DFT results

| Crystal | Space group | Case | Functional | Remark | Result |
|---|---|---|---|---|---|
| HfSiO4 | I4_1/amd | boron at the silicon position adjacent to titanium at the hafnium position (BSi–TiHf) | DFT (r2SCAN) | the host may rearrange around B_Si–Ti_Hf(+1) | (0/+) CTL above the VBM 0.04 eV |
| GeVO2 | R-3m | (01-12) facet, O-terminated, with GeV beneath | DFT (r2SCAN) | - | V magnetic moment (topmost sites, within atomic spheres) 1.34 μ_B |
| inverse trirutile Cr2WO6 | P42/mnm | (110) surface, ending in O (out of 3 O) over 2 O (out of 3 O) and Cr4W2O6 | r2SCAN+U | - | Cr magnetic moment (topmost sites, within atomic spheres) 2.33 μ_B |
| CoNi3 | Pmmm | (001) facet, Ni-terminated, with Co beneath | DFT (r2SCAN) | - | E_vac − EF 4.42 eV |
| AgTaO(SeO3)2 | Cmcm | (310) surface, ending in OSe (out of O2Se) over 2 O, half a plane of Ag, Se, 2 O, O (out of O2Se) and Ta2O2 | r2SCAN+rVV10 | - | surface energy 0.42 J/m2 |
| SrGeTeO6 | P312 | nitrogen at the oxygen position (NO) | r2SCAN with HSE06 band edges | - | E_ZPL (hole capture, initial charge -1) 3.14 eV; dFC (hole capture, initial charge state -1) 1.21 eV; mean phonon energy of the q → q + 1 hole-capture transition with q = -1 60 meV; lower-bound estimate of the Huang–Rhys parameter S for hole trapping in charge state -1 20.2; classical activation energy for non-radiative capture of a hole by the defect with charge -1 0.77 eV; free-to-bound emission peak (radiative hole capture, initial q = -1) 1.93 eV |
| Cu2CdSnSe2S2 | Fmm2 | magnesium at the copper position (MgCu) | r2SCAN with HSE06 band edges | - | (0/+) CTL above the VBM 0.85 eV; (0/+) CTL below the CBM 0.01 eV |
| AlAs | - | interstitial nitrogen diffusion, q=-1 | RPA+ on r2SCAN's orbitals | - | energy barrier for migration in three dimensions 1.58 eV |
| K2NiF4-type K2MnF4 | - | (110) facet, terminated by half a layer of F, with K2MnF2 beneath, from the bulk band edges | hybrid DFT (HSE06) | - | conduction band minimum below the vacuum level 1.16 eV |
| Ag2SiSe3 | P2_1/c | selenium vacancy (VSe), site multiplicity 4, Wyckoff letter e, coordinates 0.04 0.75 0.85 | DD-RSH-CAM | further charges may be stable | (0/2+) CTL above the VBM 0.59 eV; (0/2+) CTL below the CBM 1.57 eV |
| ZnGa2GeN4 | I-42m | antisite germanium on the gallium sublattice (GeGa) | hybrid DFT (HSE06) | - | (0/+) CTL above the VBM 2.96 eV; (0/+) CTL below the CBM 0.03 eV |
| 3R-CuRhO2 | - | nitrogen at the oxygen position (NO), at the allowed chemical potentials that minimize its formation energy | r2SCAN with HSE06 band edges | further charges may be stable | formation energy (EF = Eg/2) 1.91 eV |